Calculated properties

At the LAK on r²SCAN geometries level, an In atom (neighbours O at 2.07, 2.08, 2.14 and 2.15 Å; nearest metal In at 3.00 Å; 2.8 Å from the defect) at an O vacancy holding one H (charge 0; as H on metal; the missing O was bonded to 3 In and 1 Zn; nearest metals Zn at 1.9 Å, In at 2.2 Å, In at 2.8 Å, In at 3.4 Å and Zn at 3.8 Å) in amorphous multicomponent oxide with In, Ga and Zn cations in a mole ratio of 1:1:2 (remark: a learned potential made the glass; this form is never the stable one in HSE06) shows a l = 0 component of the spin population in the atom's PAW augmentation sphere of 0.006 electrons, a p-orbital spin population in the atom's PAW sphere of 0.023 electrons and a local d spin magnetization in the PAW sphere of 0.009 electrons.